Simulation summary

Within transition-state theory on r2SCAN+rVV10, the reaction HfCl4 → HfCl3* + Cl* at a full inhibitor layer of benzoic acid (bound by PhCOOH → C7H5O2* + ½ H2; 2.0 per nm²), less one molecule per cell, on bare W(110) (1.48 nm² cell, gas at 10 Pa) (remark: not checked against measurements; the product can fall back, so it assumes a further step that takes 1 s; with estimated vibrations) is found to have a log10 of the net rate per site in s⁻¹, ignoring competing reactions (150 °C) of -4.8, a log10 of the net rate per site in s⁻¹, ignoring competing reactions (250 °C) of -3.8 and a log10 of the net rate per site in s⁻¹, ignoring competing reactions (350 °C) of -3.1. Within RPBE//r2SCAN+rVV10, the reaction Ir(MeCp)(chd) → C12H14Ir* + H* (by C-H scission; Ir(MeCp)(chd) = (1,3-cyclohexadiene)(methylcyclopentadienyl)iridium) on clean Ru(0001) (cell footprint 1.01 nm²) (remark: r2SCAN+rVV10 missed its lab check on barriers; a higher saddle may lie on the way; crowded by its periodic images; the adsorbed molecule has a nearly broken bond) is found to have an activation barrier (from the adsorbed state) of 0.50 eV. The reaction W(CO)6 → W(CO)5* + CO* at a full inhibitor layer of aniline (bound by aniline → C6H6N* + ½ H2; 4.5 per nm²) on pristine TiN(100) (cell footprint 1.78 nm²) was studied in optB88-vdW//r2SCAN+rVV10 (remark: not checked against measurements; an unconfirmed saddle; its electronic state is in doubt), where its activation barrier (from the adsorbed state) equals 2.29 eV. Within rev-vdW-DF2//r2SCAN+rVV10, the reaction O-H* + HfCpCl3 → O-Hf(C5H5)Cl2* + HCl (HfCpCl3 = trichloro(cyclopentadienyl)hafnium) at a full inhibitor layer of butanethiol (bound by BuSH + OH* → C4H9S* + H2O; 3.3 per nm²) on amorphous HfO2 with 6.7×10¹⁴ OH/cm² (cell footprint 1.19 nm²) (remark: not checked against measurements; from a constrained structure, not a true saddle; one patch of a glass that a learned potential made) is found to have a transition-state energy (relative to the separated reactants) of -0.17 eV, an activation barrier (from the adsorbed state) of 0.97 eV and a shift of the transition-state energy by the inhibitor (inhibited less uninhibited surface, each at its best site) of 0.78 eV. MoF6 adsorbed on a full inhibitor layer of bis(dimethylamino)dimethylsilane (bound by SiMe2(NMe2)2 → SiC6H17N2* + ½ H2; 2.0 per nm²) on clean Mo(110) (cell footprint 1.54 nm²) was studied in transition-state theory on r2SCAN+rVV10 (remark: not checked against measurements; the adsorbed precursor is ionized, so this holds only at about one per cell; with estimated vibrations), where its Arrhenius activation energy of molecular desorption (400 °C) equals 2.50 eV, its log10 of the prefactor of molecular desorption in s⁻¹ (400 °C) equals 15.3, its log10 of the rate constant of molecular desorption in s⁻¹ (250 °C) equals -8.8, its log10 of the rate constant of molecular desorption in s⁻¹ (400 °C) equals -3.4 and its log10 of the rate constant of molecular desorption in s⁻¹ (550 °C) equals 0.0. The reaction Hf(NMe2)4 → Hf(NMe2)3* + NMe2* (Hf(NMe2)4 = tetrakis(dimethylamido)hafnium) at a full inhibitor layer of aniline (bound by aniline → C6H6N* + ½ H2; 3.9 per nm²) on clean Cu(100) (1.01 nm² surface unit cell, gas-phase pressure of 10 Pa) was studied in transition-state theory on r2SCAN+rVV10 (remark: not checked against measurements; a higher saddle may lie on the way; a lower path may exist; an unconfirmed saddle; the inhibitors move aside, over an unknown barrier; with estimated vibrations), where its log10 of the prefactor of the reaction from the adsorbed state in s⁻¹ (250 °C) equals 9.9 and its log10 of the rate constant of the reaction from the adsorbed state in s⁻¹ (250 °C) equals -17.3. Within transition-state theory on optB88-vdW//r2SCAN+rVV10, H2 adsorbed on a full inhibitor layer of butyltrihydroxysilane (bound by Si(nBu)(OH)3 + H* → SiC4H11O2* + H2O; 2.8 per nm²) on amorphous SiO2 with 4.1 OH per nm² (1.45 nm² cell, gas at 10 Pa) (remark: r2SCAN+rVV10 missed its lab check on layers' densities and losses; one patch of a glass that a learned potential made; the slab has a lower form) is found to have a log10 of the equilibrium fractional coverage by the intact molecule, ignoring reactions (250 °C) of -7.0. Within transition-state theory on optB88-vdW//r2SCAN+rVV10, the reaction [C6H5O]* + Ru(EtCp)2 → EtCp* + [C6H5O]Ru(EtCp) (Ru(EtCp)2 = bis(ethylcyclopentadienyl)ruthenium) at a full inhibitor layer of phenol (bound by phenol → C6H5O* + H*; 1.7 per nm²) on NH2/NH-terminated amorphous Si3N4 (4.3 NH2/nm², 4.3 NH/nm²) (1.16 nm² surface unit cell, gas-phase pressure of 10 Pa) (remark: not checked against measurements; from a constrained structure, not a true saddle; its edge-sharing tetrahedra may be unusually reactive; one patch of a glass that a learned potential made; the slab has a lower form; with estimated vibrations) is found to have a log10 of the rate constant of the reaction from the adsorbed state in s⁻¹ (250 °C) of -39.1.